- Ba3SrCu4O8 (Cm), +2% biaxial strain in the (010) plane: PBEsol (remark: doubtful) E_strain 6.000 meV per atom
- trigonal Ba₃Mg₂Cu₂Bi₄ (P-3m1), (0001) in-plane biaxial strain of -2%: PBEsol E_strain 7.291 meV per atom, mean in-plane stress σ∥ (positive = tensile) -1.694 GPa
- tetragonal Dy₂CuGa (P4/mmm), -1.5% strain applied along the [001] axis: SevenNet-l3i5 (machine-learned potential) (remark: not the ground state) E_strain 0.766 meV per atom, axial stress under uniaxial loading (tensile positive) -0.757 GPa
- tetragonal FePt₂Zn (P4/mmm), (001) in-plane biaxial strain of -1.2%: MACE-MPA-0 (machine-learned potential) E_strain 3.195 meV per atom, mean in-plane stress σ∥ (positive = tensile) -3.004 GPa
- Sc3CoAg2 (Cmmm), +2.4% biaxial strain in the (001) plane, other dimensions held: r2SCAN (remark: doubtful) E_strain 13.51 meV per atom
- monoclinic KTlO (C2/m), -3.6% strain applied along the [010] axis: PET-OMat-S (machine-learned potential) E_strain 4.348 meV per atom, axial stress under uniaxial loading (tensile positive) -1.613 GPa
- triclinic C₆H₁₁NO₂ (P-1), +1% strain applied along the [010] axis: r²SCAN+D3(BJ) E_strain 0.089 meV per atom
- tetragonal SrO₂ (I4/mmm), -2% strain applied along the [100] axis: LDA E_strain 2.650 meV per atom, axial stress under uniaxial loading (tensile positive) -3.226 GPa
- triclinic CH₈N₄O₄Te (P-1), (100) in-plane biaxial strain of +2%: SevenNet-0+D3(BJ) (machine-learned potential) E_strain 0.363 meV per atom, mean in-plane stress σ∥ (positive = tensile) 0.274 GPa
- tetragonal MgHfPtZn (P4₂/mmc), (001) in-plane biaxial strain of +1.2%: PET-OMAD-S (machine-learned potential) E_strain 1.661 meV per atom, mean in-plane stress σ∥ (positive = tensile) 1.363 GPa
- triclinic AlIn₂Se₃ (P1), +1.2% strain applied along the [010] axis: r²SCAN+D3(BJ) E_strain 0.836 meV per atom, axial stress under uniaxial loading (tensile positive) 0.812 GPa
- triclinic C₁₈H₄Cl₄As₄S₄ (P-1), -3% strain applied along the [001] axis: r²SCAN+D4 E_strain 1.238 meV per atom, axial stress under uniaxial loading (tensile positive) -0.770 GPa
- BaSrTi2O6 (P4/mmm), +0.8% biaxial strain in the (001) plane: PET-OMat-S (machine-learned potential) E_strain 1.595 meV per atom, mean in-plane stress σ∥ (positive = tensile) 2.478 GPa
- triclinic SrCaTi₄O₁₀ (P1), (100) in-plane biaxial strain of -3%: PET-MAD-S 1.6 (machine-learned potential) E_strain 13.99 meV per atom, mean in-plane stress σ∥ (positive = tensile) -6.006 GPa
- orthorhombic TaW₃ (Immm), (100) in-plane biaxial strain of -1.5%: EAM (force field) E_strain 10.43 meV per atom, mean in-plane stress σ∥ (positive = tensile) -6.854 GPa
- hexagonal FeCo₄Pt (P6/mmm), shear strain of +1.5% between the [0001] and [11-20] directions: PET-OMat-S (machine-learned potential) E_strain 0.357 meV per atom, shear stress τ 0.647 GPa
- CsCl-type CsBr (Pm-3m), (110) in-plane biaxial strain of -0.8%: vdW-DF2 E_strain 0.511 meV per atom, mean in-plane stress σ∥ (positive = tensile) -0.243 GPa
- KNbO3 (Pm-3m), +3% uniaxial strain along [001]: PET-OMAD-S (machine-learned potential) E_strain 11.92 meV per atom, axial stress under uniaxial loading (tensile positive) 9.657 GPa
- Sc2GaAlN4 (I-4), +3% uniaxial strain along [110]: PBEsol E_strain 3.781 meV per atom, axial stress under uniaxial loading (tensile positive) 3.074 GPa
- trigonal Ni₅AgIn₉ (P31m), +2% (0001) biaxial strain, out-of-plane dimension fixed: PBEsol (remark: doubtful) E_strain 10.32 meV per atom
- Cu4AgAl5 (P4/mmm), -1.2% uniaxial strain along [110]: r2SCAN (remark: doubtful: the k-mesh, or the interpolation on it, may be too coarse) E_strain 0.563 meV per atom, axial stress under uniaxial loading (tensile positive) -1.235 GPa
- W2Mo2S5Te3 (P3m1), -1.6% uniaxial strain along [11-20]: rev-vdW-DF2 E_strain 3.210 meV per atom, axial stress under uniaxial loading (tensile positive) -3.115 GPa
- orthorhombic Cs₂K₄I₅Br (Amm2), shear strain of +5.4% between the [001] and [010] directions: PET-OMat-S+D3(BJ) (machine-learned potential) E_strain 1.019 meV per atom, shear stress τ 0.133 GPa
- trigonal InSiS₃ (P-31m), +3% strain applied along the [1-100] axis: r²SCAN+D3(BJ) E_strain 6.478 meV per atom, axial stress under uniaxial loading (tensile positive) 3.118 GPa
- hexagonal Sr₃MnN₃ (P6₃/m), (0001) in-plane biaxial strain of +1%: PET-OMat-S (machine-learned potential) E_strain 0.613 meV per atom, mean in-plane stress σ∥ (positive = tensile) 0.471 GPa
- stannite-type Cu₂ZnGeSe₄, +3% axial strain along [110] at fixed cross-section: PBEsol E_strain 6.447 meV per atom, axial stress under uniaxial loading (tensile positive) 3.170 GPa
- Cs2RbAsF6 (Fm-3m), -2.4% biaxial strain in the (110) plane: MACE-MPA-0 (machine-learned potential) E_strain 4.146 meV per atom, mean in-plane stress σ∥ (positive = tensile) -1.303 GPa
- orthorhombic W₂Co₃Ag₃ (Amm2), shear strain of +2.25% between the [100] and [001] directions: PET-OMat-S (machine-learned potential) E_strain 1.075 meV per atom, shear stress τ 1.022 GPa
- trigonal Hg₃Be₅S₇Se (P3m1), (10-10) in-plane biaxial strain of +2.4%: PET-MAD-S 1.6+D3(BJ) (machine-learned potential) E_strain 9.914 meV per atom, mean in-plane stress σ∥ (positive = tensile) 3.557 GPa
- rhombohedral Ti₃MoC₃N (R3m), (10-10) in-plane biaxial strain of -1.5%: PET-MAD-S 1.6 (machine-learned potential) E_strain 7.304 meV per atom, mean in-plane stress σ∥ (positive = tensile) -7.849 GPa
- triclinic Rb₂TeSeS₄ (P1), -1.2% strain applied along the [001] axis: r2SCAN E_strain 0.209 meV per atom, axial stress under uniaxial loading (tensile positive) -0.173 GPa
- trigonal Cd₂Be₄Se₃Te₃ (P3m1), (0001) in-plane biaxial strain of +2.4%: PET-OMAD-S (machine-learned potential) E_strain 8.322 meV per atom, mean in-plane stress σ∥ (positive = tensile) 2.325 GPa